Calculated properties

| Crystal | Symmetry | Theory | Calculated VBM–CBM gap [eV] |
|---|---|---|---|
| Zn3Al | I4/mmm | r2SCAN+rVV10 | 0.00 |